Computed values

| Formula | Symmetry | System | Functional | Result |
|---|---|---|---|---|
| La2Co2Si2I | I4/mmm, No. 139 | - | DFT-r2SCAN | E_form -0.9 eV per atom |
| VCr2B4 | Immm | no spin | DFT-r2SCAN | density ρ 5.87 g/cm³; cohesive energy per atom 5.77 eV per atom; total DOS at the Fermi energy 0.568 per eV per atom |
| LiRuAl2 | P4/mmm, No. 123 | - | DFT-PBEsol | density ρ 4.86 g/cm³; energy above the lowest-energy combination of other phases 41 meV atom⁻¹; total DOS at the Fermi energy 0.25 per eV per atom |
| CsSnSe2S | P-1 | - | HSE06 with spin-orbit coupling | difference between the direct and fundamental band gaps (HSE06+SOC) 0.33 eV; spin–orbit lowering of the HSE06 gap E_g 0.01 eV |
| ilmenite-type ZnSiO3 | R-3, No. 148 | (0001) surface | DFT-r2SCAN | r2SCAN-calculated energy of nondissociative adsorption of H2 -0.13 eV |
| TaPd6Al | P4/mmm | - | DFT-r2SCAN | B_0 202 GPa |
| Cu4S3 | P63/m, No. 176 | (10-10) surface | DFT-PBEsol | γ_surf 0.4 J/m^2 |
| Ca3Cr2O8 | R-3c, No. 167 | - | DFT-r2SCAN | E_form -2.7 eV per atom |
| Mg9HgAl4Se16 | C2, No. 5 | - | DFT-r2SCAN | E_form -1.2 eV per atom |
| Mo3GaSi5 | Fmm2 | - | DFT-r2SCAN | net magnetization 0.0 μB/atom |
| Bi2O2(TeO3) | Aem2 | - | r²SCAN+rVV10 | B_0 54 GPa |
| K2Pb2Te3 | I213, No. 199 | (100) surface | r²SCAN+rVV10 | γ_surf 0.3 J/m^2 |